Calculations on MgFe₆Ge₆ (P6/mmm) with DFT (r2SCAN) yield an rms vibrational amplitude of magnesium along a single axis at T = 0 K of 0.064 Å, an rms vibrational amplitude of iron along a single axis at T = 0 K of 0.040 Å and an rms vibrational amplitude of germanium along a single axis at T = 0 K of 0.040 Å.
Calculations on Cs₃LiF₄ (C2/m) with DFT (r2SCAN) yield an rms vibrational amplitude of cesium along a single axis at T = 0 K of 0.049 Å, an rms vibrational amplitude of lithium along a single axis at T = 0 K of 0.083 Å and an rms vibrational amplitude of fluorine along a single axis at T = 0 K of 0.079 Å.
With r2SCAN+U, we obtain for LiCo₂O₄ (P2/m) an rms vibrational amplitude of lithium along a single axis at T = 0 K of 0.099 Å, an rms vibrational amplitude of cobalt along a single axis at T = 0 K of 0.033 Å and an rms vibrational amplitude of oxygen along a single axis at T = 0 K of 0.050 Å.
Calculations on La₂MgZrO₆ (P2₁/c) with DFT (r2SCAN) yield an rms vibrational amplitude of lanthanum along a single axis at T = 0 K of 0.034 Å, an rms vibrational amplitude of magnesium along a single axis at T = 0 K of 0.049 Å, an rms vibrational amplitude of zirconium along a single axis at T = 0 K of 0.032 Å and an rms vibrational amplitude of oxygen along a single axis at T = 0 K of 0.058 Å.
Calculations on SrCa3F8 (Pm-3m) with DFT (r2SCAN) yield an rms vibrational amplitude of strontium along a single axis at T = 0 K of 0.038 Å, an rms vibrational amplitude of calcium along a single axis at T = 0 K of 0.047 Å and an rms vibrational amplitude of fluorine along a single axis at T = 0 K of 0.062 Å.
Calculations on Ca₆MnN₅ (P6₃/mcm) with DFT (r2SCAN) yield an rms vibrational amplitude of calcium along a single axis at T = 0 K of 0.049 Å, an rms vibrational amplitude of manganese along a single axis at T = 0 K of 0.039 Å and an rms vibrational amplitude of nitrogen along a single axis at T = 0 K of 0.063 Å.
With DFT (r2SCAN), we obtain for Zn₃BeO₄ (Pmn2₁) an rms vibrational amplitude of zinc along a single axis at T = 0 K of 0.042 Å, an rms vibrational amplitude of beryllium along a single axis at T = 0 K of 0.059 Å and an rms vibrational amplitude of oxygen along a single axis at T = 0 K of 0.052 Å.
With DFT (r2SCAN), we obtain for magnesium silicide (Fm3̄m) an rms vibrational amplitude of magnesium along a single axis at T = 0 K of 0.060 Å and an rms vibrational amplitude of silicon along a single axis at T = 0 K of 0.052 Å.